Simulation summary

Compound; Case; Functional; Remark; Ir 4f7/2 core-level binding energy (CLBE, Fermi-level reference, aligned to one measured peak) [eV]; ΔEB(Ir 4f7/2) relative to the substrate line [eV]
bare Ir(111); "surface Ir atom (bonded to 9 Ir, and to Si of the adsorbate; 0.1 Å above the adsorbate-free surface's top heavy atom; one of 2 alike) beside reacted SiH2 (split into SiH (on Ir) and H (on Ir)), coverage 0.98 per nm²"; RPBE ΔSCF on r2SCAN+rVV10 geometries; "its lab check passed, but had no case like this; other products may be lower"; 60.41; -0.40